First-principles data

Calculations on Ge on Al's site next to a vacancy of Al in wurtzite AlN (P63mc) (charge 0, spin 1, about C1 symmetry) with r2SCAN on HSE06 geometries yield a net spin on all the Al atoms of 0.00 electrons, a net spin on all the Ge atoms of 0.00 electrons and a net spin on all the N atoms of 2.00 electrons.